First-principles data

Within r²SCAN+rVV10, tetrakis(ethylmethylamido)hafnium adsorbed on a full inhibitor layer of ethanol (bound by EtOH + OH* → C2H5O* + H2O; 5.9 per nm²) on amorphous HfO2 surface bearing 6.7 OH groups per nm² (1.19 nm² supercell) (remark: crowded by its periodic images; one patch of a glass that a learned potential made) is found to have a closest-contact distance r_min from adsorbate H to inhibitor H of 2.14 Å, an elevation of the precursor's Hf above the highest non-hydrogen atom of the undisturbed layer of 1.6 Å and a sum of the Bader net atomic charges over the adsorbed molecule of 0.01 e. Within transition-state theory on r²SCAN+rVV10, the reaction HfCl4 → HfCl3* + Cl* at a full inhibitor layer of butanethiol (bound by BuSH + OH* → C4H9S* + H2O; 5.5 per nm²), less one molecule per cell, on hydroxylated wurtzite ZnO(0001), with 5.6 bridging OH per nm² (1.44 nm² cell, gas at 10 Pa) (remark: not checked against measurements; from a constrained structure, not a true saddle; the polar slab has an unscreened field; the top may be a constrained point on the way into the layer; the top of the way in, as none of the reaction's own was located; with estimated vibrations) is found to have a log₁₀ of the Arrhenius prefactor for the surface reaction starting from the adsorbed state, in s⁻¹, at 250 °C of 13.1 and a log10[k(250 °C)/s⁻¹] for the adsorbed precursor state reacting of 2.0. Within optB88-vdW//r²SCAN+rVV10, tricarbonyl(trimethylenemethane)ruthenium adsorbed on a full inhibitor layer of imidazole (bound by imidazole → C3H3N2* + ½ H2; 4.4 per nm²) on bare ruthenium(0001) (1.57 nm² supercell) (remark: not checked against measurements) is found to have a molecular adsorption energy, E(surface + molecule) − E(surface) − E(molecule) of -0.78 eV. H2 adsorbed on a full inhibitor layer of butanoic acid (bound by nPrCOOH + OH* → C4H7O2* + H2O; 3.4 per nm²) on amorphous SiO2 with 4.1 OH per nm² (1.45 nm² cell) was studied in transition-state theory on r²SCAN+rVV10 (remark: this method missed its lab check on layers' densities and losses; one patch of a glass that a learned potential made; the slab has a lower form), where its Arrhenius parameter Ea of molecular desorption at 250 °C equals 0.00 eV, its log10(A_des / s⁻¹) for molecular desorption at 250 °C equals 12.8, its log10 of the molecular desorption rate constant in s⁻¹ at 150 °C equals 12.7, its log10 of the molecular desorption rate constant in s⁻¹ at 250 °C equals 12.7, its log10 of the molecular desorption rate constant in s⁻¹ at 350 °C equals 12.7 and its log10 of the molecular desorption rate constant in s⁻¹ at 450 °C equals 12.7. The reaction N-H* + HfCl4 → N-HfCl3* + HCl at a full inhibitor layer of pinacolborane (bound by HBpin + H* → BC6H12O2* + H2; 1.7 per nm²) on amorphous Si3N4 with 4.3 NH2 and 4.3 NH per nm² (1.16 nm² cell) was studied in optB88-vdW//r²SCAN+rVV10 (remark: not checked against measurements; an unconfirmed saddle; its edge-sharing tetrahedra may be unusually reactive; one patch of a glass that a learned potential made; the slab has a lower form), where its transition-state energy relative to the separated reactants equals -0.41 eV, its activation energy Ea referenced to the adsorbed state equals 1.21 eV and its increase in TS energy caused by the inhibitor, relative to the uninhibited surface, each at its best site equals 0.81 eV. Within transition-state theory on optB88-vdW//r²SCAN+rVV10, the reaction [C2H3O2]* + MoO2(acac)2 → acac* + [C2H3O2]MoO2(acac)* (MoO2(acac)2 = bis(acetylacetonato)dioxomolybdenum) at a full inhibitor layer of acetic acid (bound by AcOH → C2H3O2* + ½ H2; 7.4 per nm²) on bare W(110) (1.48 nm² cell, gas at 10 Pa) (remark: not checked against measurements; a surface atom is drawn up, over an unknown barrier; from a constrained structure, not a true saddle; with estimated vibrations) is found to have a log10[k(250 °C)/s⁻¹] for the adsorbed precursor state reacting of -55.1. Within transition-state theory on optB88-vdW//r²SCAN+rVV10, the reaction Ru(tmm)(CO)3 → C7H5O3Ru* + H* (by C-H scission; Ru(tmm)(CO)3 = tricarbonyl(trimethylenemethane)ruthenium) on bare copper(110) (1.08 nm² supercell, gas pressure 10 Pa) (remark: r2SCAN+rVV10 missed its lab check on sticking probabilities; a higher saddle may lie on the way; the adsorbed molecule has a nearly broken bond; with estimated vibrations) is found to have an Arrhenius activation energy for reaction from the adsorbed state (250 °C) of 1.09 eV and a log10[k(250 °C)/s⁻¹] for the adsorbed precursor state reacting of 3.2. The reaction Ru(tmm)(CO)3 → Ru(tmm)(CO)2* + CO (Ru(tmm)(CO)3 = tricarbonyl(trimethylenemethane)ruthenium) at a full inhibitor layer of 3-hexyne (bound by hexyne + H* → C6H11*; 2.7 per nm²), less one molecule per cell, on amorphous WO3 with 4.1 OH/nm² (model of the native oxide on W) (1.46 nm² supercell, gas pressure 10 Pa) was studied in transition-state theory on optB88-vdW//r²SCAN+rVV10 (remark: not checked against measurements; from a constrained structure, not a true saddle; one patch of a glass that a learned potential made; with estimated vibrations), where its Arrhenius activation energy for reaction from the adsorbed state (250 °C) equals 1.90 eV, its log10[k(250 °C)/s⁻¹] for the adsorbed precursor state reacting equals -5.3, its log10 of the backward rate constant (s⁻¹) at 250 °C equals 8.4 and its log10 of the probability of reaction per gas-surface collision at 250 °C equals -15.3. Within rev-vdW-DF2//r²SCAN+rVV10, the reaction [C11H19O2]* + Ru(tmm)(CO)3 → [C11H19O2]Ru(tmm)(CO)2* + CO (Ru(tmm)(CO)3 = tricarbonyl(trimethylenemethane)ruthenium) at a full inhibitor layer of 2,2,6,6-tetramethyl-3,5-heptanedione (enol) (bound by Hthd → C11H19O2* + ½ H2; 1.7 per nm²), less one molecule per cell, on bare TiN(100) surface (1.78 nm² supercell) (remark: not checked against measurements; a lower path may exist; a structure isn't fully relaxed; from a constrained structure, not a true saddle; its electronic state is in doubt) is found to have a transition-state energy relative to the separated reactants of 2.86 eV and an activation energy Ea referenced to the adsorbed state of 3.85 eV. Within transition-state theory on r²SCAN+rVV10, the reaction Ru(EtCp)* + H2 → RuH(EtCp)* + H* (with that H on an atom that held the fragment) on amorphous MoO3 with 4.1 OH per nm² (a model of molybdenum's native oxide), carrying the product of O-H* + Ru(EtCp)2 → O-Ru(EtCp)* + EtCpH (1.46 nm² supercell, gas pressure 10 Pa) (remark: not checked against measurements; from a constrained structure, not a true saddle; its electronic state is in doubt; one patch of a glass that a learned potential made; the product can fall back, so it assumes a further step that takes 1 s; the reference surface relaxed to a lower form; with estimated vibrations) is found to have a log10 of the net turnover frequency in s⁻¹ at 150 °C, neglecting competing reactions of -8.7, a log10 of the net turnover frequency in s⁻¹ at 250 °C, neglecting competing reactions of -9.0, a log10 of the net turnover frequency in s⁻¹ at 350 °C, neglecting competing reactions of -9.2 and a log10 of the net turnover frequency in s⁻¹ at 450 °C, neglecting competing reactions of -9.4. The reaction InCp → C5H4In* + H* (by C-H scission; InCp = (cyclopentadienyl)indium) at a full inhibitor layer of butanethiol (bound by BuSH → C4H9S* + ½ H2; 5.9 per nm²) on bare molybdenum(110) (1.54 nm² supercell) was studied in r²SCAN+rVV10 (remark: the inhibitors move aside, over an unknown barrier), where its reacting C-H distance at the transition state equals 1.41 Å, its reacting H-Mo distance at the transition state equals 1.97 Å and its reacting C-Mo distance at the transition state equals 2.18 Å. An inhibitor layer of aniline (bound by aniline → C6H6N* + ½ H2) on bare rhodium(111) (in-plane cell area 0.99 nm², areal density of 1.0 molecules/nm²) was studied in r²SCAN+rVV10, where its projected vdW area of the molecules per unit surface area, overlaps counted once equals 0.39, its largest opening diameter equals 4.9 Å and its mean thickness of the molecular layer, from the surface to each molecule's top atom equals 2.7 Å. Within transition-state theory on ωB97M-V//r²SCAN+rVV10, tetrakis(dimethylamido)hafnium adsorbed on a full inhibitor layer of aniline (bound by aniline → aniline*; 0.9 per nm²) on amorphous Al2O3 with 7.2 F per nm² (1.11 nm² cell) (remark: not checked against measurements; one patch of a glass that a learned potential made; the slab has a lower form; with estimated vibrations) is found to have an Arrhenius parameter Ea of molecular desorption at 250 °C of 1.77 eV, a log10 of the molecular desorption rate constant in s⁻¹ at 150 °C of 0.6, a log10 of the molecular desorption rate constant in s⁻¹ at 250 °C of 4.7 and a log10 of the molecular desorption rate constant in s⁻¹ at 350 °C of 7.4. Within rev-vdW-DF2//r²SCAN+rVV10, the reaction O-H* + Ru(EtCp)2 → O-Ru(EtCp)* + EtCpH (Ru(EtCp)2 = bis(ethylcyclopentadienyl)ruthenium) at a full inhibitor layer of butylphosphonic acid (bound by BuPO3H2 → PC4H10O3* + H*; 2.8 per nm²) on wurtzite CoO(0001) with 5.7 bridging OH per nm² (a model of cobalt's native oxide) (1.40 nm² cell) (remark: not checked against measurements; an unconfirmed saddle; this method nearly closes the oxide's gap) is found to have a transition-state energy relative to the separated reactants of 3.38 eV, an activation energy Ea referenced to the adsorbed state of 4.25 eV and an increase in TS energy caused by the inhibitor, relative to the uninhibited surface, each at its best site of 2.34 eV. Within r²SCAN+rVV10, the reaction Ru(cymene)(chd·H)* + H2 → RuH(cymene)* + chd·H2 on AlN(0001), with NH2 on three in four of the top Al atoms and NH3 on the rest, carrying the product of N-H* + Ru(cymene)(chd) → N-Ru(cymene)(chd·H)* (1.00 nm² supercell) (remark: not checked against measurements; the polar slab has an unscreened field; the precursor's own reaction is doubtful) is found to have an energy of the adsorbed products relative to the separated reactants of -0.99 eV, a ΔE, separated reactants → separated products of -0.13 eV, a ΔE_rxn (separated reactants → separated products, surface annealed) of -0.44 eV and an energy of desorption of the volatile product of 0.87 eV. Within optB88-vdW//r²SCAN+rVV10, the reaction HfCl4 → HfCl3* + Cl* at a full inhibitor layer of (dimethylamino)trimethylsilane (bound by SiMe3(NMe2) → SiC5H14N* + H*; 2.7 per nm²) on clean CoSi2(111) terminated by a Si-Co-Si trilayer (1.10 nm² supercell) (remark: not checked against measurements; a surface atom is drawn up, over an unknown barrier) is found to have an energy of the adsorbed products relative to the separated reactants of 0.31 eV.